Calculated properties

With a mean-field microkinetic model on RPBE//rev-vdW-DF2 (worse than guessing on published processes), we obtain for thermal ALD of Ir on Ir(211) using CpIr(C2H4)2 and O<sub>3</sub> (doses: 10 Pa for 2 s then 100 Pa for 10 s, with 5 s purges) (remark: this model missed its lab check; every site acts as a step edge in the model; the precursor already loosens a ligand as it lands; the model has no sink for the precursor's carbon, so any that stays limits growth; saturation is unsure, as dense layers rebuild the surface; etching; that may be false, as this functional puts deposition too far uphill; etching may be this functional's error) a net Ir loading per cycle at T = 200 °C of -5.8e+06 atoms/nm², a net Ir loading per cycle at T = 300 °C of -5.3e+06 atoms/nm² and a net Ir loading per cycle at T = 400 °C of -4.9e+06 atoms/nm².